Calculated properties

Q: What does r2SCAN give for Mg2Nb3W5 (P2_1/m)?
A: The net magnetic moment is 0.0 μB per atom.

Q: What does r2SCAN give for LiMnCoGe (F-43m)?
A: The net magnetic moment is 0.8 μB per atom.